Simulation summary

At the HSE06 level, barium strontium palladium telluride (BaSrPd$_{2}$Te$_{2}$) [Pc] shows a ΔH$_{mix}$ relative to BaPdTe (I41md) and SrPdTe (I41md) of 6.038 meV atom⁻¹.